Calculated properties

cubic cobalt (Fm3̄m), tensile axis ∥ [111], all other σ_ij = 0 by PBEsol => effective elastic modulus of the slowest sound wave at tensile strain ε = 7.5% 45.8 GPa, effective elastic modulus of the slowest sound wave at tensile strain ε = 10% 33.9 GPa
cubic vanadium (Im3̄m), tensile axis ∥ [100], all other σ_ij = 0 by r2SCAN (remark: past the first instability in r2SCAN) => effective elastic modulus of the slowest sound wave at tensile strain ε = 7.5% -5.2 GPa, effective elastic modulus of the slowest sound wave at tensile strain ε = 10% -15.1 GPa, effective elastic modulus of the slowest sound wave at tensile strain ε = 15% -38.5 GPa